HSE06 hybrid DFT gives a Cd dopant on an Ag site in magnesium silver tin selenide (MgAg2SnSe4) (I-42m) (1 out of 10) (remark: doubtful: it includes the strain energy of another functional's geometry) a substitution energy of -0.12 eV.

r2SCAN meta-GGA gives a Si dopant on an As site (site 2 of 3) in gallium aluminum arsenide (Ga2AlAs3) (C2) (1 out of 24) (remark: doubtful) a substitution energy of 1.79 eV.

DFT-LDA predicts that Al substituting for Ge in GeTe2 (I-4) (1 in 10) (remark: doubtful: it includes the strain energy of another functional's geometry) has a substitution energy of -1.17 eV.

DFT (PBEsol) predicts that an O dopant on a F site (site 1 of 2) in indium titanium fluoride (In2TiF6) (C2/m) (1 out of 18) has a substitution energy of 1.40 eV.

DFT (PBEsol) gives a P dopant on a Te site (next to 3 Cd and 1 Hg) in magnesium cadmium mercury telluride (MgCdHg3Te5) (Cm) (1 out of 15) a substitution energy of 1.20 eV.

r2SCAN meta-GGA predicts that a Nb dopant on a Si site (site 2 of 2) in yttrium pyrosilicate (Y2Si2O7) (P2_1/m) (1 out of 8) has a substitution energy of 2.81 eV.

DFT-LDA gives an Al dopant on a Ga site in Ag-Zn-Ga compound AgZnGa (P3m1) (1 out of 9) (remark: doubtful: it includes the strain energy of another functional's geometry) a substitution energy of -0.10 eV.

r2SCAN meta-GGA predicts that Pb substituting for Al (site 2 of 2) in Ga3Al4N7 (C2/m) (1 in 16) has a substitution energy of 8.60 eV.

optB88-vdW gives a Pt dopant on an Au site (3-fold site) in Sr-Au-Al compound Sr3Au4Al2 (C2/m) (1 out of 12) (remark: doubtful: it includes the strain energy of another functional's geometry) a substitution energy of -0.63 eV.

PET-OMat-S (machine-learned potential) gives a Sn dopant on a Sb site (next to 3 Ag) in barium silver gold antimonide (Ba2AgAuSb2) (P-6m2) (1 out of 8) a substitution energy of 0.93 eV.

PET-MAD-S 1.6 (machine-learned potential) predicts that W substituting for Ti in L12 TiIr3 (Pm-3m) (1 in 8) has a substitution energy of 1.42 eV.

PET-OMAD-S (machine-learned potential) predicts that a Ge dopant on an As site in Sb4AsTe7 (P-3m1) (1 out of 4) (remark: doubtful: it includes the strain energy of another functional's geometry) has a substitution energy of -0.55 eV.

HSE06 hybrid DFT gives Bi substituting for Sb (13-fold site) in Ti2Fe3Sb2 (R3m) (1 in 8) a substitution energy of 1.72 eV.

DFT-LDA gives Cd substituting for In in delafossite AgInO2 (R-3m) (1 in 7) (remark: doubtful: it includes the strain energy of another functional's geometry) a substitution energy of 2.46 eV.

HSE06 hybrid DFT predicts that a Lu dopant on an Y site in tetragonal yttrium disilicide (1 out of 10) (remark: doubtful: it includes the strain energy of another functional's geometry) has a substitution energy of 0.36 eV.

SevenNet-l3i5 (machine-learned potential) predicts that Sr substituting for Hf (13-fold site) in Hf5Te4 (I4/m) (1 in 15) has a substitution energy of 0.41 eV.

rVV10 predicts that a Pb dopant on a Sb site (site 1 of 2) in SnSb4Te7 (P-3m1) (1 out of 12) (remark: doubtful) has a substitution energy of -0.36 eV.

BEEF-vdW predicts that a Mo dopant on a Nb site (next to 4 Ge, 4 Nb, 4 Ni and 1 Si) in Nb2Ni2GeSi (P4mm) (1 out of 8) has a substitution energy of 0.72 eV.

HSE06 hybrid DFT predicts that a S dopant on a Se site (next to 1 Cd, 2 Hg and 1 Zn) in cadmium mercury zinc selenide (Cd2HgZn3Se6) (Cm) (1 out of 18) has a substitution energy of -0.01 eV.

optB86b-vdW predicts that Nb substituting for Hf (site 1 of 2) in Hf4TaSe10 (P-1) (1 in 8) (remark: doubtful: it includes the strain energy of another functional's geometry) has a substitution energy of 1.78 eV.

r2SCAN+SOC predicts that an In dopant on a Pd site (site 1 of 3) in calcium palladium zinc germanide (Ca2Pd4ZnGe3) (P-4m2) (1 out of 16) (remark: doubtful: it includes the strain energy of another functional's geometry) has a substitution energy of 0.98 eV.

HSE06 hybrid DFT predicts that a Si dopant on a Sb site (next to 3 Al, 1 In and 2 Sb) in indium aluminum antimonide (In2AlSb3) (P1) (1 out of 18) (remark: doubtful: it includes the strain energy of another functional's geometry) has a substitution energy of 0.76 eV.

HSE06 hybrid DFT gives a S dopant on a P site (6-fold site) in potassium zinc phosphide (KZn4P3) (R-3m) (1 out of 12) (remark: doubtful: it includes the strain energy of another functional's geometry) a substitution energy of 0.07 eV.

DFT-LDA gives Mn substituting for Sc (site 2 of 3) in Sc3InN4 (Pmmn) (1 in 12) (remark: doubtful: it includes the strain energy of another functional's geometry) a substitution energy of 4.33 eV.

r2SCAN+SOC gives Cd substituting for Al (site 2 of 4) in ScHf3Al8 (Cm) (1 in 24) (remark: doubtful: it includes the strain energy of another functional's geometry) a substitution energy of 0.90 eV.

rVV10 gives a Ga dopant on a Zn site in copper zinc tin oxide (Cu2ZnSnO4) (Pmm2) (1 out of 4) (remark: doubtful: the cells may be in different spin or electronic states, so their differences needn't come from the stated change) a substitution energy of -0.41 eV.

HSE06 hybrid DFT predicts that Sb substituting for Ge in La6SiGe2Se3 (P-1) (1 in 6) (remark: doubtful: it includes the strain energy of another functional's geometry) has a substitution energy of -1.24 eV.

r2SCAN+rVV10 gives Ta substituting for Sc in YSc2Pt9 (P4/mmm) (1 in 4) a substitution energy of 0.89 eV.

PET-MAD-S 1.6 (machine-learned potential) gives a Sb dopant on a Ta site in Ta2AlC MAX phase (P6_3/mmc) (1 out of 16) a substitution energy of 4.63 eV.

DFT (PBEsol) predicts that an In dopant on a Mg site (site 1 of 3) in wadsleyite (magnesium orthosilicate) (Imma) (1 out of 8) has a substitution energy of 5.64 eV.

DFT-LDA predicts that a Sb dopant on a W site (site 3 of 3) in W3MoS2Te6 (Pmm2) (1 out of 6) (remark: doubtful: it includes the strain energy of another functional's geometry) has a substitution energy of 2.73 eV.

MACE-MPA-0+D3(BJ) (machine-learned potential) predicts that a Sn dopant on a Sb site (site 2 of 3) in SbS (P-3m1) (1 out of 24) has a substitution energy of -0.56 eV.